According to DFT (r2SCAN), AgBaF$_{11}$Zr$_2$ (I4$_1$/a) has a distance to the convex hull of 0.0 meV atom⁻¹, an atomisation energy per atom of 5.48 eV/atom and a mass density of 5.16 g/cm^3.